- Ba2FeSbO6 (space group Cmmm), double counting: following, kelvin: 600: PBEsol+DMFT at 600 K magnetic-ion PDOS normalized to the total DOS at the poorer DMFT gap edge (0 when the gap is absent or determined by a wide band) 6 %